formula & space group & system & method & remark & result \\
\hline
SiO2(101) (α-cristobalite, 4.9 single silanols/nm²) & - & band of the rock of OH2 bonded to La (mixed with the wag of OH2 bonded to La; one mode per cell) at the reacting site after the step La-O-H* + Hf(NMe2)4 → La-O-Hf(NMe2)3* + HNMe2 (earlier: LaCp3 binds at O-H and loses Cp as CpH, then H2O replaces the grafted group's Cp with OH, releasing CpH (twice)), 1.6 nm² supercell & rev-vdW-DF2 & not checked against measurements; other bonds also changed, which the equation doesn't show; the product may have lower forms & infrared intensity (per cell, field normal to the surface) 93 km/mol \\
β-Si3N4(0001) with 6.0 OH and 6.0 NH per nm² & - & band of the bend of OH bonded to Si (4 modes per cell) at the reacting site before the step O-H* + Hf(NMe2)4 → O-Hf(NMe2)3* + HNMe2, 1.5 nm² cell & rev-vdW-DF2 & such values missed their lab check in r2SCAN+rVV10 & harmonic wavenumber (intensity-weighted mean) 977 cm-1 \\
single Fe adatom on bare W-terminated WC(0001) & - & - & rev-vdW-DF2 & the same calculation in r2SCAN+rVV10 missed its lab check on barriers & hopping diffusion barrier in the easiest direction 0.328 eV \\
In-Ga-O in the amorphous phase (In:Ga at. ratio 3:1) & - & O atom (bonded to 3 In and 1 Ga; 3.96 Å from the defect) at interstitial H (charge -1; as H on metal; nearest metals Ga at 1.6 Å, In at 2.3 Å, In at 3.0 Å, Ga at 3.4 Å and In at 3.5 Å) & LAK on r2SCAN geometries & such values missed their lab check; a learned potential made the glass; usually not the lowest form at this charge; includes a lasting rearrangement of the glass & quadrupole coupling C_Q of ¹⁷O -2.46 MHz \\
interstitial O in amorphous In-Ga-Zn-O with an In:Ga:Zn atomic ratio of 1:3:2 & - & at a site where it rests at charge 0 as a peroxide ion, with O bonded to Ga at 1.94 Å, Ga at 2.12 Å, and O bonded to Zn at 2.02 Å, Ga at 2.16 Å, Zn at 2.19 Å, Fermi level at the conduction band minimum, against ½O2 & DD-PBE0 & a learned potential made the glass; not checked against measurements, and a related check on crystals missed; a single hole may be bound too weakly; one site in one model; a lower form of another sort isn't counted & formation energy (charge -1) -0.92 eV \\
Cl on O's site in amorphous Ga-Zn oxide (Ga:Zn = 1:1) & - & at an O site originally bonded to Ga at 1.83 Å, Ga at 1.88 Å, Zn at 1.99 Å & hybrid DFT (HSE06) & a learned potential made the glass; not checked against measurements; one site in one model; one of its charges may have a lower form; includes a lasting rearrangement of the glass & transition level below conduction band (+1/-1) -0.12 eV \\
gas-phase formation of Ta(CH3O)4Cl and HCl from Ta(CH3O)3Cl2 and CH3OH by protonolysis & - & - & transition-state theory with Eckart tunneling on ωB97M-V//ωB97X-D3(BJ) & this method missed its lab check on rates; overstated, as the saddle lies below the reactants & log10 of the rate constant in cm³ molecule⁻¹ s⁻¹ (100 °C, high-pressure limit) -14.1; log10 of the rate constant in cm³ molecule⁻¹ s⁻¹ (200 °C, high-pressure limit) -14.2; log10 of the rate constant in cm³ molecule⁻¹ s⁻¹ (300 °C, high-pressure limit) -14.2; log10 of the rate constant in cm³ molecule⁻¹ s⁻¹ (400 °C, high-pressure limit) -14.2 \\
upward diffusion of subsurface oxygen at the Al/Co-terminated (110) facet of CoAl & - & 10.3 O/nm² adlayer (7/cell), weakest-bound atom, 2.15–4.3 Å deep → subsurface ≤ 2.15 Å deep, most stable site of each range, rest on the surface & RPBE on rescaled rev-vdW-DF2 geometries & not checked against measurements; magnetic, but relaxed without spin; not the effective barrier, as the route passes a lower minimum that would trap the atom & energy of the saddle point relative to the starting site (without zero-point energy) 0.13 eV \\
ordered Sc0.125Al0.875N & Cm & Mo_{i}, alloy with ordered site occupancies & hybrid DFT (HSE06) & a lower state may be missing; less sure for a partly filled d or f shell; a charge may not be stable; the host's gap may be too narrow; this method missed its lab check & transition level above valence band (0/-3) 5.21 eV; transition level below conduction band (0/-3) 0.14 eV \\
amorphous In-Ga-Zn oxide (In:Ga:Zn = 1:2:1) & - & Ga atom (with a share of the trapped electrons; neighbours O at 1.90, 1.92 and 1.93 Å; nearest metal Zn at 2.49 Å; 1.69 Å from the defect) at an O vacancy (charge 0; the missing O was bonded to 2 Ga and 1 Zn; nearest metals Zn at 1.6 Å, Ga at 1.7 Å, Ga at 2.3 Å, Ga at 2.8 Å and Zn at 3.7 Å) & DFT (r2SCAN) & a learned potential made the glass & gain of s electrons in the atom's sphere (relative to the same atom without the defect) 0.13 \\
4H-SiC & P63mc & Os_{Si}, 4H polytype, charge +2, spin 1, on the quasi-cubic site of Si, about C3v symmetry, nucleus: C with 3 Si at 1.92 to 1.94 Å and 1 Os at 1.94 Å, 1.94 Å from the atom with the most spin, mean of 3 alike & hybrid DFT (HSE06) & - & principal ¹³C hyperfine value (smallest in size) -7.24 MHz; principal ¹³C hyperfine value (middle in size) -8.16 MHz; principal ¹³C hyperfine value (largest in size) -14.0 MHz; core-polarization part of the isotropic ¹³C hyperfine coupling -2.54 MHz \\
Si substituting for Ru at the coincidence interface of RuAl(110) with Si-terminated 3C-SiC(111) & - & areal solute density 1/1.64 nm⁻², commensurate 13:20 surface cells, θ = 16.1°, ε(SiC) = 0.8%, -1.3% & DFT (r2SCAN) & this method missed its lab check; an idealized interface, with no sites tried inside the SiC; the host has moments that may be an artifact; includes a transfer of charge that parted faces wouldn't have & Rice-Wang change in the work of separation per solute atom (negative if embrittling) (solute on the SiC fracture surface) -0.36 eV; change in the work of separation per area (solute on the SiC fracture surface) -0.04 J/m² \\
RuO2/o-Hf0.5Zr0.5O2/RuO2 stack in short circuit ((001)-oriented Pca2_1 film, O-terminated (100) electrodes) & - & 8 cation planes thick, ordered alloy, rutile RuO2 strained to fit the film, abrupt single-domain model, polarization counted from cubic fluorite, with 1 O removed for each outermost cation at its top interface & TASK on r2SCAN+rVV10 geometries & not checked against measurements; an electrode reconstructed; sensitive to spin & difference between the polarities in the two interfaces' mean electron barrier (polarized up minus down) 1.03 eV \\
amorphous-phase InGaZnO4 & - & reaction Zn-O + CH3OH → Zn-OCH3 + H-O of one molecule with one Zn-O bond, at a representative 1.99 Å Zn–O bond, attacked Zn coordinated by 5 O, leaving O by 3 Zn and 1 Ga at 101°, 105° and 132° to the bond & rev-vdW-DF2 on r2SCAN+rVV10 geometries & not checked against measurements; a learned potential made the glass; other bonds change too; the search is unsure in glasses with a metal & energy of the molecule beside the bond before it reacts (relative to the free gas and the empty glass) 3.58 eV \\
amorphous Ga2O3 & - & Ga atom (bonded to 4 O; 2.64 Å from the defect) at interstitial H (charge -1; as a hydroxyl; nearest metals Ga at 2.4 Å, Ga at 2.6 Å, Ga at 2.6 Å, Ga at 2.7 Å and Ga at 2.8 Å) & LAK on r2SCAN geometries & such values missed their lab check; a learned potential made the glass; metals trap two of the electrons; includes a lasting rearrangement of the glass & quadrupole coupling C_Q of ⁷¹Ga -8.1 MHz \\
reaction SiH4* + Cl* → SiH3* + HCl* on Si-terminated NiSi2(111) precovered with 9.5 Cl per nm² & - & 1.15 nm² surface supercell & rev-vdW-DF2 & the barrier may be too high, as the path starts above the reactants' lowest state; the surface itself rearranges; the layer rearranges into a higher form than its reference, and a lower one may exist & Si-H distance in the transition state (breaking bond) 1.91 Å; H-Cl distance in the transition state (forming bond) 1.46 Å; magnitude of the transition state's imaginary frequency (rigid slab) 289 cm-1; net Bader charge on the adsorbate in the transition state -0.06 e; zero-point correction to the forward barrier -0.04 eV \\
ZnSe & - & B_{Se}, 1 × 10^20 defects per cm^3, each with charge -1 and 2 unpaired electrons, no phonon scattering by free carriers & PBEsol (partly with r2SCAN force constants) + T-matrix and Boltzmann transport & the same calculation in r2SCAN missed its lab check on dopants that give free carriers; the defect's scattering is probably a little low; leaves out scattering by the defect's spin or reorientation; from a small supercell, whose images affect the defect strongly & lattice thermal conductivity at 300 K (free paths limited by boundaries to 20 nm) 3.22 W/(m K); lattice thermal conductivity at 300 K (free paths limited by boundaries to 100 nm) 6.03 W/(m K); lattice thermal conductivity at 300 K (free paths limited by boundaries to 1000 nm) 10.2 W/(m K) \\
α-quartz GeO2 & - & P_{Ge}–N_{O} center, charge 0, C1 symmetry, local vibrational mode: the 2nd highest of 7 & HSE06 at r2SCAN's lattice & its lab check passed, but had no case like this; may lie within the host's longitudinal optical band & harmonic wavenumber 1041 cm-1 \\
isolated Re atom on free-standing monolayer 1H-MoS2 with one ring bounded by three vacant S columns & - & - & r2SCAN+rVV10 & not checked against measurements; a trap on the path costs more to leave; leaving the opening costs more & barrier to pass through the sheet from where it lands 0.92 eV \\
the reaction Cu(hfac)2(g) + SiH(CH3)3(g) → Cu(s) + Si(CH3)3(OC(CF3)(CHC(CF3)(O)))(g) + Hhfac(g) & - & Hhfac: hexafluoroacetylacetone (enol), hfac: hexafluoroacetylacetonate & RPBE//rev-vdW-DF2 & this method missed its lab check, putting depositions too far uphill & electronic reaction energy -1.20 eV; reaction free energy with each gas at 1 bar (200 °C) -1.29 eV; reaction free energy with each gas at 1 bar (300 °C) -1.33 eV; reaction free energy with each gas at 1 bar (400 °C) -1.36 eV \\
In-Zn-O in the amorphous phase (In:Zn at. ratio 1:2) & - & O atom (bonded to 3 In and 1 Zn at 1.94 to 2.47 Å), pristine, quenched model 7 & DFT (r2SCAN) & such values missed their lab check; a learned potential made the glass & quadrupole coupling C_Q of ¹⁷O 2.83 MHz; field-gradient asymmetry η 0.19 \\
bare Ta(110) & - & reaction Br* + H* → HBr (ligand's removal by adsorbed hydrogen; following HBr → Br* + H*), 1.23 nm² cell & rev-vdW-DF2//r2SCAN+rVV10 & not checked against measurements & reaction energy (to the separated products) 3.62 eV \\
Si & - & C_{i}–Sb_{Si} center, charge-state-specific ground-state geometry & hybrid DFT (HSE06) & - & lowest principal value of the elastic dipole (positive if it expands the crystal) (charge 0) 2.3 eV; middle principal value of the elastic dipole (positive if it expands the crystal) (charge 0) 9.6 eV; highest principal value of the elastic dipole (positive if it expands the crystal) (charge 0) 22.0 eV \\
amorphous In-Zn oxide (In:Zn = 1:1) & - & Zn atom (with a share of the trapped electrons; neighbours O at 1.93, 1.98 and 2.05 Å; nearest metal In at 2.63 Å; 2.48 Å from the defect) at interstitial H (charge -1; as a hydroxyl; nearest metals Zn at 2.5 Å, Zn at 2.5 Å, In at 2.6 Å, In at 2.9 Å and In at 3.1 Å) & LAK ΔSCF on r2SCAN geometries & not checked against measurements; a learned potential made the glass; it may ionize in a larger cell; metals trap two of the electrons, and in HSE06 such forms are almost never as stable as charge +1; includes a lasting rearrangement of the glass; without the cell's charged background, about 0.2 eV higher per unit of positive charge & core-level Zn 2p binding-energy shift (relative to its element's mean in the defect-free film) -0.17 eV \\
the aqueous cleavage of the Sn-O bond of SnF3-OSi(OH)3 (a cluster model of a silicate of Sn) by H3PO4 & - & 3 further explicit waters, etchant at 1 mol/L, a path on which the metal first binds the new group & LC-ωPBE-D3(BJ)/SMD//B3LYP-D4 & this method missed its lab check; includes the metal's uptake of water; the metal may hold too few waters; forms with a further bridge, which can be much lower, were left out & Gibbs energy of the reactant complex relative to the separated reactants (25 °C) -120.1 kJ/mol; Gibbs energy of the first transition state relative to the separated reactants (Sn-O forms, 25 °C) -62.3 kJ/mol; Gibbs energy of the first intermediate relative to the separated reactants (with the bond whole and a new group other than water on the metal, 25 °C) -132.9 kJ/mol; Gibbs energy of the second intermediate relative to the separated reactants (with the bond whole and a new group other than water on the metal, 25 °C) -106.5 kJ/mol; Gibbs energy of the third transition state relative to the separated reactants (Sn-O breaks, 25 °C) -67.7 kJ/mol; Gibbs energy of the product complex relative to the separated reactants (25 °C) -121.5 kJ/mol \\
alpha-Al2O3 & R-3c & Ca on Al's site next to Zn on Al's site, charge -1, spin 1/2, about C1 symmetry, nucleus: Al with 6 O at 1.82 to 1.97 Å, 1.97 Å from the atom with the most spin & DD-PBE0 on HSE06 geometries & - & quadrupole coupling eQVzz/h of ²⁷Al 3.54 MHz; net spin on the atom (in its Voronoi cell) -0.009 electrons \\
interstitial Cl in amorphous In-Ga-Zn-O with an In:Ga:Zn atomic ratio of 2:3:1 & - & where the charge -1 state is a chloride ion with Cl bound to one In at 2.55 Å and another at 2.76 Å, Fermi energy at the conduction band edge, relative to half a Cl2 molecule & DFT (r2SCAN) & a learned potential made the glass; not checked against measurements; one site in one model; includes a lasting rearrangement of the glass & formation energy (charge -1) -0.77 eV \\
hydroxylated hexagonal La2O3(0001) (10.0 OH nm⁻²) & - & reaction O-AlEt2* + H2O → O-AlEt(OH)* + C2H6 (co-reactant's ligand exchange; following O-H* + AlEt3 → O-AlEt2* + C2H6; the grafted Al is bonded to one O and one OH of the surface), surface cell area 1.20 nm² & r2SCAN+rVV10 & this method missed its lab check on barriers; a higher saddle may lie on the way; the barrier may be largely the molecule's release from another site; the saddle covers only a later part of the step & activation barrier (from the adsorbed state) 1.09 eV; transition-state energy (relative to the separated reactants) 0.28 eV \\
the gas-phase protolysis W(NH2)F5 + NH3 → W(NH2)2F4 + HF & - & - & transition-state theory with Eckart tunneling on PBE0-D3(BJ)//ωB97X-D3(BJ) (ωB97X-V for some structures) & the same calculation in ωB97M-V missed its lab check on rates & log10 of the rate constant in cm³ molecule⁻¹ s⁻¹ (100 °C, high-pressure limit) -22.5; log10 of the rate constant in cm³ molecule⁻¹ s⁻¹ (200 °C, high-pressure limit) -20.7; log10 of the rate constant in cm³ molecule⁻¹ s⁻¹ (300 °C, high-pressure limit) -19.5; log10 of the rate constant in cm³ molecule⁻¹ s⁻¹ (400 °C, high-pressure limit) -18.6 \\
the gas-phase protolysis Ta(CH3)3Cl2 + CH3CH2OH → Ta(CH3CH2O)(CH3)3Cl + HCl & - & - & ωB97X-D3(BJ) & - & Ta-Cl distance (reacting bond in the first reactant) 2.33 Å; Ta-Cl Mayer bond order (reacting bond in the first reactant) 1.11; Hirshfeld charge on the Ta in the first reactant 0.68 e; H-O distance (reacting bond in the second reactant) 0.96 Å; H-O Mayer bond order (reacting bond in the second reactant) 0.98 \\
the aqueous cleavage of the Si-N bond of SiF3-N(SiH3)2 (a cluster model of silicon nitride) by HF2⁻ & - & 1 further explicit water, etchant at 1 mol/L, associative path & r2SCAN-D4/SMD//B3LYP-D4 & this method missed its lab check; with so few waters the barrier may be far off; ωB97M-V's Si-N barriers are far below those from measured etch rates & Gibbs energy barrier at 25 °C (largest rise from the reactants or any minimum reached first) 43.9 kJ/mol; log10 of the Eyring rate per bond in s⁻¹ (25 °C, 1 mol/L of etchant) 5.1 \\
Al7BN8 & Cm & Na_{Al}, chemically ordered alloy, 4b site, 4 N neighbors, mean bond length 1.90 Å & DFT (r2SCAN) & this charge state isn't settled & Bader charge of the Na atom (defect charge +2) 0.83 e; Bader charge of the Na atom (defect charge +1) 0.82 e; Bader charge of the Na atom (defect charge -2) 0.81 e \\